DFT results

Formula & Space group & Case & Functional & Result \\
\hline
Sn$_{2}$In$_{7}$ & P-31m & - & PET-OMat-S (machine-learned potential) & lowest q = 0 optical phonon frequency ν$_{opt}$ (minus sign if imaginary) 18.23 1/cm \\
GaSrNaF$_{6}$ & P312 & - & HSE06 & lowest q = 0 optical phonon frequency ν$_{opt}$ (minus sign if imaginary) 65.94 1/cm \\
CsRbLiAlH6 & P3m1 & - & r2SCAN & lowest q = 0 optical phonon frequency ν$_{opt}$ (minus sign if imaginary) 53.95 1/cm; ⟨ε$_{∞}$⟩ 3.044; mean long-wavelength refractive index 1.745; optical birefringence (extraordinary minus ordinary) 0.011 \\
RbCsTe & P4/nmm & +3% biaxial strain in the (001) plane & PBEsol & lowest q = 0 optical phonon frequency ν$_{opt}$ (minus sign if imaginary) 38.06 1/cm; ⟨ε$_{∞}$⟩ 3.570; mean long-wavelength refractive index 1.889; optical birefringence (extraordinary minus ordinary) -0.011 \\